Simulation summary

formula; space group; method; average distance between Zn and its 5 nearest neighbours [Å]; average distance between Li and its 5 nearest neighbours [Å]
Ba3LiZn2Cd3Ga6; C2; DFT (r2SCAN); 2.712; 2.766